According to r2SCAN+rVV10, an isolated Pt adatom on 2 ML of pseudomorphic Pt on Ir(111) (remark: the added element's arrangement is assumed) has a d_min(adatom–Pt) at the saddle point of the lowest-energy hopping path of 2.50 Å, a transition-state height above the clean surface's topmost atom, for the lowest-barrier hop of 1.98 Å, a Bader charge at the saddle point of the lowest-barrier hop of -0.02 e and an abs(ms) of the adatom from Hirshfeld partitioning, saddle point of the lowest-barrier hop of 0.00 Bohr magnetons.